DFT results

## Hf adatom at a close-packed W(110) step
transition-state theory on r2SCAN+rVV10 results
remark: this method missed its lab check on barriers; the program warned about an electronic state; the slab's magnetism may be an artefact; the prefactor is assumed, and may be tenfold off
Γex per path for step descent at 25 °C: 5.7e-18 s⁻¹
Γex per path for step descent at 100 °C: 4.6e-12 s⁻¹
Γex per path for step descent at 250 °C: 2.5e-05 s⁻¹
Γex per path for step descent at 400 °C: 0.13 s⁻¹

## one adsorbed Al atom at a B-type step (triangular microfacet) of Al(111) with an alternating Al–Ag step edge
transition-state theory on RPBE with r2SCAN+rVV10's prefactor results
remark: the same calculation in r2SCAN+rVV10 missed its lab check on barriers; the adatom is metastable, as it's lower once it enters or rearranges the surface; the added element's arrangement is assumed; the prefactor is assumed, and may be tenfold off; only a scale, as the barrier is under 3 kT
Γex per path for step descent at 250 °C: 1.6e+11 s⁻¹
Γex per path for step descent at 400 °C: 2.9e+11 s⁻¹

## a single Cr adatom at an A step (with a square microfacet) of Au(111)
transition-state theory on r2SCAN+rVV10 results
remark: this method missed its lab check on barriers; the prefactor is assumed, and may be tenfold off; only a scale, as the barrier is under 3 kT
Γex per path for step descent at 400 °C: 1.1e+11 s⁻¹

## a single Al adatom at a B step (with a triangular microfacet) of Hf(0001)
transition-state theory on RPBE with PBEsol's prefactor results
remark: the same calculation in r2SCAN+rVV10 missed its lab check on barriers; the program warned about an electronic state; the prefactor is assumed, and may be tenfold off
Γex per path for step descent at 25 °C: 1.3e+09 s⁻¹
Γex per path for step descent at 100 °C: 7.1e+09 s⁻¹
Γex per path for step descent at 250 °C: 4.7e+10 s⁻¹
Γex per path for step descent at 400 °C: 1.3e+11 s⁻¹

## Mn adatom at a close-packed Ag(100) step
transition-state theory on r2SCAN+rVV10 results
remark: this method missed its lab check on barriers; the prefactor is assumed, and may be tenfold off
Γex per path for step descent at 25 °C: 1.7e+06 s⁻¹
Γex per path for step descent at 100 °C: 3.2e+07 s⁻¹
Γex per path for step descent at 250 °C: 8.9e+08 s⁻¹
Γex per path for step descent at 400 °C: 5.6e+09 s⁻¹

## single Mn atom adsorbed at an A-type, square-microfaceted step of Pt(111)
transition-state theory on PBEsol results
remark: the same calculation in r2SCAN+rVV10 missed its lab check on barriers; the prefactor is assumed, and may be tenfold off
Γex per path for step descent at 25 °C: 47000 s⁻¹
Γex per path for step descent at 100 °C: 1.7e+06 s⁻¹
Γex per path for step descent at 250 °C: 9.8e+07 s⁻¹
Γex per path for step descent at 400 °C: 9.4e+08 s⁻¹

## one adsorbed nickel atom at a step with a triangular microfacet (B type) on the (0001) surface of magnesium
transition-state theory on r2SCAN+rVV10 results
remark: this method missed its lab check on barriers; the adatom is metastable, as it's lower once it enters or rearranges the surface; the prefactor is assumed, and may be tenfold off; only a scale, as the barrier is under 3 kT
Γex per path for step descent at 25 °C: 7.5e+11 s⁻¹
Γex per path for step descent at 100 °C: 9.7e+11 s⁻¹
Γex per path for step descent at 250 °C: 1.3e+12 s⁻¹
Γex per path for step descent at 400 °C: 1.5e+12 s⁻¹

## a single Ru adatom at a B step (with a triangular microfacet) of fcc Co(111)
transition-state theory on r2SCAN+rVV10 with RPBE's prefactor results
remark: this method missed its lab check on barriers; the prefactor is assumed, and may be tenfold off
Γex per path for step descent at 25 °C: 2.9e+09 s⁻¹
Γex per path for step descent at 100 °C: 1.1e+10 s⁻¹
Γex per path for step descent at 250 °C: 4.9e+10 s⁻¹

## Hf adatom at a close-packed Mo(110) step
transition-state theory on RPBE with r2SCAN+rVV10's prefactor results
remark: the same calculation in r2SCAN+rVV10 missed its lab check on barriers; the prefactor is assumed, and may be tenfold off
Γex per path for step descent at 25 °C: 0.00053 s⁻¹
Γex per path for step descent at 100 °C: 0.65 s⁻¹
Γex per path for step descent at 250 °C: 2200 s⁻¹
Γex per path for step descent at 400 °C: 190000 s⁻¹

## a single Zr adatom at an A step (with a square microfacet) of Os(0001)
transition-state theory on r2SCAN+rVV10 results
remark: this method missed its lab check on barriers; the program warned about an electronic state; the prefactor is assumed, and may be tenfold off
Γex per path for step descent at 25 °C: 1.8e-05 s⁻¹
Γex per path for step descent at 100 °C: 0.051 s⁻¹
Γex per path for step descent at 250 °C: 430 s⁻¹
Γex per path for step descent at 400 °C: 65000 s⁻¹

## Nb adatom at a close-packed V(110) step
transition-state theory on r2SCAN+rVV10 with PBEsol's prefactor results
remark: this method missed its lab check on barriers; the prefactor is assumed, and may be tenfold off
Γex per path for step descent at 25 °C: 2.7e+07 s⁻¹
Γex per path for step descent at 100 °C: 2.5e+08 s⁻¹
Γex per path for step descent at 250 °C: 3.3e+09 s⁻¹
Γex per path for step descent at 400 °C: 1.4e+10 s⁻¹

## single Ru atom adsorbed at an A-type, square-microfaceted step of Pd(111)
transition-state theory on RPBE with PBEsol's prefactor results
remark: the same calculation in r2SCAN+rVV10 missed its lab check on barriers; the adatom is metastable, as it's lower once it enters or rearranges the surface; the slab's magnetism may be an artefact; the prefactor is assumed, and may be tenfold off; only a scale, as the barrier is under 3 kT
Γex per path for step descent at 25 °C: 1.6e+12 s⁻¹
Γex per path for step descent at 100 °C: 1.7e+12 s⁻¹
Γex per path for step descent at 250 °C: 1.9e+12 s⁻¹
Γex per path for step descent at 400 °C: 2e+12 s⁻¹

## single Nb atom adsorbed at an A-type, square-microfaceted step of Ru(0001)
transition-state theory on RPBE with PBEsol's prefactor results
remark: the same calculation in r2SCAN+rVV10 missed its lab check on barriers; the prefactor is assumed, and may be tenfold off
Γex per path for step descent at 25 °C: 3.6e+07 s⁻¹
Γex per path for step descent at 100 °C: 3.4e+08 s⁻¹
Γex per path for step descent at 250 °C: 4.5e+09 s⁻¹
Γex per path for step descent at 400 °C: 1.9e+10 s⁻¹

## a single Zr adatom at an A step (with a square microfacet) of Ir(111)
transition-state theory on r2SCAN+rVV10 results
remark: this method missed its lab check on barriers; the prefactor is assumed, and may be tenfold off
Γex per path for step descent at 25 °C: 0.14 s⁻¹
Γex per path for step descent at 100 °C: 64 s⁻¹
Γex per path for step descent at 250 °C: 71000 s⁻¹
Γex per path for step descent at 400 °C: 3.5e+06 s⁻¹

## Sn adatom at a close-packed Ni(100) step
transition-state theory on r2SCAN+rVV10 with RPBE's prefactor results
remark: this method missed its lab check on barriers; the prefactor is assumed, and may be tenfold off
Γex per path for step descent at 25 °C: 0.00023 s⁻¹
Γex per path for step descent at 100 °C: 0.36 s⁻¹
Γex per path for step descent at 250 °C: 1600 s⁻¹
Γex per path for step descent at 400 °C: 180000 s⁻¹

## Sn adatom at a close-packed Ta(110) step
transition-state theory on PBEsol results
remark: the same calculation in r2SCAN+rVV10 missed its lab check on barriers; the prefactor is assumed, and may be tenfold off
Γex per path for step descent at 25 °C: 2.5 s⁻¹
Γex per path for step descent at 100 °C: 580 s⁻¹
Γex per path for step descent at 250 °C: 280000 s⁻¹
Γex per path for step descent at 400 °C: 8.7e+06 s⁻¹